1. orthorhombic DySBr [Pmmn]: r²SCAN+rVV10 volume 29 Å³ per atom
2. Sr3NiTa2O9 [P-3m1]: DFT-HSE06 calculated band gap 4.7 eV
3. monoclinic SrCa₆Ir [C2/c]: DFT-r2SCAN shear modulus 9.6 GPa, Young's modulus 24.0 GPa, Poisson ratio 0.26, density 2.66 g/cm³, hydrostatic bulk modulus 16.4 GPa, universal anisotropy index 0.36
4. tetragonal Ag₂MnSnS₄ [I4̄]: DFT-r2SCAN mean electron effective mass 0.25 electron masses
5. triclinic C₁₉H₁₂N₂O₂S [P1̄]: r²SCAN+rVV10 nearest neighbours (C–H) 1.08 Å, nearest neighbours (O–N) 1.23 Å, nearest neighbours (C–N) 1.29 Å, nearest neighbours (C–C) 1.38 Å, nearest neighbours (N–S) 1.66 Å
6. rhombohedral Tl₂ZnSnBr₆ [R3̄]: r²SCAN+rVV10 volume 31 Å³ per atom
7. CsNaGa2I8 [R-3]: r²SCAN+rVV10 energy above hull 0.0 meV/atom, cohesive energy 2.59 eV/atom, density 4.45 g/cm³, formation energy with spin-orbit coupling -0.948 eV/atom
8. monoclinic silicon(IV) selenide (SiSe₂) [P2₁/c]: r²SCAN+rVV10 electrons per atom (filled shells, Si 3p) 2.3, electrons per atom (filled shells, Se 4p) 4.4, band centre from the valence band top (filled shells, Se 4p) -2.22 eV